| Crystal | System | Theory | Remark | Result |
|---|---|---|---|---|
| uncovered (110) face of tantalum | C atom (in C2H5O; bonded to 2 H, O and C) of reacted EtOH (split into C2H5O (on Ta) and H (on Ta)), surface coverage 0.81 nm⁻² | r2SCAN on r2SCAN+rVV10 geometries | other products may be lower | ground-state Bader charge of C 0.37 e; Q_Bader of C (final state, incl. core-hole charge) -0.68 e; Bader electrons gained by the adsorbate upon core-hole creation (overestimates the charge transfer) 0.45 |
| uncovered (111) face of rhodium | C atom (bonded to H, N and C, and to Rh of the surface; one of 2 alike) of intact adsorbed pyridine, surface coverage 1.01 nm⁻² | r2SCAN on r2SCAN+rVV10 geometries | - | ground-state Bader charge of C 0.36 e; Q_Bader of C (final state, incl. core-hole charge) -0.77 e; Bader electrons gained by the adsorbate upon core-hole creation (overestimates the charge transfer) 0.85 |
| Ru(0001), with a quarter layer of O in hcp hollows (2×2) | C atom (bonded to H, 2 C and Pt; one of 2 alike) of intact adsorbed Pt(MeCp)Me3, coverage 0.99 per nm² | r2SCAN on r2SCAN+rVV10 geometries | partly dissociated, with a bond stretched by over 18% | ground-state Bader charge of C -0.04 e; Q_Bader of C (final state, incl. core-hole charge) -1.23 e; Bader electrons gained by the adsorbate upon core-hole creation (overestimates the charge transfer) 0.74 |
| pristine (0001) facet of α-phase Al2O3 | C atom (in C2F3O2; bonded to 2 O and C) of reacted CF3COOH (split into C2F3O2 (on Al) and H (on O)), surface coverage 0.73 nm⁻² | r2SCAN on r2SCAN+rVV10 geometries | other products may be lower; less sure, as electrons probably drifted into a level that the hole pulls down | Q_Bader of C (final state, incl. core-hole charge) 0.61 e; Bader electrons gained by the adsorbate upon core-hole creation (overestimates the charge transfer) 0.38 |
| hydroxylated monoclinic HfO2(-111), with 2.3 terminal OH and 2.3 bridging OH per nm² | C atom (in C2F3O2; bonded to 2 O and C) of reacted CF3COOH (split into C2F3O2 (on Hf) and H (on O)), coverage 0.76 per nm² | r2SCAN on r2SCAN+rVV10 geometries | other products may be lower | ground-state Bader charge of C 1.77 e |
| gaseous triphenylbismuth (BiPh3) | C atom (bonded to H and 2 C; the 2nd highest in binding energy of 3 such; one of 6 alike), isolated molecule | r2SCAN on r2SCAN+rVV10 geometries | - | ground-state Bader charge of C -0.05 e; Q_Bader of C (final state, incl. core-hole charge) -1.24 e |
| bare (010) surface of NiSi (space group Pnma, b < a and b < c) | C atom (bonded to 3 H and Si; one of 3 alike) of intact adsorbed SiMe3Cl, surface coverage 0.89 nm⁻² | r2SCAN on r2SCAN+rVV10 geometries | the thin slab distorts; the surface is metastable, as it has a lower form; at best metastable, as a reacted form is lower | ground-state Bader charge of C -0.73 e; initial-state C 1s CLS range over like atoms (max − min) 0.17 eV |
| β-Si3N4(10-10) with 4.5 NH2 and 4.5 NH per nm² | C atom (in C6H18HfN3; bonded to 3 H and N; one of 6 alike) of the adsorbed product of the step N-H* + Hf(NMe2)4 → N-Hf(NMe2)3* + HNMe2, coverage 0.76 per nm² | r2SCAN on r2SCAN+rVV10 geometries | the product may have lower forms | ground-state Bader charge of C 0.40 e; Q_Bader of C (final state, incl. core-hole charge) -0.75 e; Bader electrons gained by the adsorbate upon core-hole creation (overestimates the charge transfer) 0.09; initial-state C 1s CLS range over like atoms (max − min) 0.34 eV |
| clean Si(100)-p(2×2) with buckled dimers | C atom (bonded to 2 H, C and Ga; C-C 1.52 Å, C-Ga 2.04 Å) of intact adsorbed GaEt3, surface coverage 0.85 nm⁻² | r2SCAN on r2SCAN+rVV10 geometries | at best metastable, as a reacted form is lower | ground-state Bader charge of C -0.29 e; Q_Bader of C (final state, incl. core-hole charge) -1.11 e; Bader electrons gained by the adsorbate upon core-hole creation (overestimates the charge transfer) 0.29 |
| uncovered (111) face of copper | C atom (bonded to 2 F and C, and to Cu of the surface; one of 2 alike) of intact adsorbed C2F4, surface coverage 1.14 nm⁻² | r2SCAN on r2SCAN+rVV10 geometries | - | ground-state Bader charge of C 0.94 e; Q_Bader of C (final state, incl. core-hole charge) 0.21 e; Bader electrons gained by the adsorbate upon core-hole creation (overestimates the charge transfer) 0.81 |
| dried non-crystalline SiO2 with strained, surface-exposed Si and free OH at an areal density of 1.4 nm⁻² | C atom (in CO; bonded to O, and to O and Si of the surface) of reacted CO (inserted into a surface Si-O bond), surface coverage 0.69 nm⁻² | r2SCAN on r2SCAN+rVV10 geometries | one small patch, and a learned potential made the glass; the surface is metastable, as it has a lower form; other products may be lower | ground-state Bader charge of C 1.03 e |
| gaseous tetramethoxozirconium (Zr(OMe)4) | C atom (bonded to 3 H and O; one of 4 alike), molecule in isolation | r2SCAN on r2SCAN+rVV10 geometries | - | ground-state Bader charge of C 0.55 e; Q_Bader of C (final state, incl. core-hole charge) -0.51 e |
| Ir(111) with a quarter monolayer of O adsorbed at fcc hollows in a (2×2) pattern | C atom (bonded to H and 2 C; C-C 1.38 to 1.48 Å) of intact adsorbed MgCp2, surface coverage 0.98 nm⁻² | r2SCAN on r2SCAN+rVV10 geometries | partly dissociated, with a bond stretched by over 18% | ground-state Bader charge of C -0.16 e; Q_Bader of C (final state, incl. core-hole charge) -1.29 e; Bader electrons gained by the adsorbate upon core-hole creation (overestimates the charge transfer) 0.70 |
| gaseous (tert-butyl)tris(dimethylamido)tin (Sn(tBu)(NMe2)3) | C atom (bonded to 3 H and N; one of 6 alike), molecule in isolation | r2SCAN on r2SCAN+rVV10 geometries | - | ground-state Bader charge of C 0.42 e; Q_Bader of C (final state, incl. core-hole charge) -0.73 e; initial-state C 1s CLS range over like atoms (max − min) 0.26 eV |
| gaseous pentamethylcyclopentadiene (C5Me5H) | C atom (bonded to 3 H and C; C-C 1.49 Å; the lower in binding energy of 2 such; one of 2 alike), molecule in isolation | r2SCAN on r2SCAN+rVV10 geometries | - | ground-state Bader charge of C 0.07 e; Q_Bader of C (final state, incl. core-hole charge) -1.08 e |
| AlN(10-10) with one NH2 adsorbed at each top-layer Al site and one H at each top-layer N site | C atom (in C3H9AlNO; bonded to H, O and 2 C) of the adsorbed product of the step N-AlMe(OiPr)* + NH3 → N-Al(NH2)(OiPr)* + CH4 (earlier: AlMe2(OiPr) monomer binds at N-H and loses Me as CH4), surface coverage 1.08 nm⁻² | r2SCAN on r2SCAN+rVV10 geometries | the product may have lower forms | ground-state Bader charge of C 0.60 e; Q_Bader of C (final state, incl. core-hole charge) -0.53 e; Bader electrons gained by the adsorbate upon core-hole creation (overestimates the charge transfer) 0.11 |